compound  symmetry  system  functional  calculated bandgap energy [eV]  expt.
rutile MnF₂  P4₂/mnm  -  HSE06  4.83  band gap 9.0 eV (rutile)
Ge₄SiC₃  P3m1  at p = 1.5 GPa  GFN1-xTB (tight binding)  0.00  -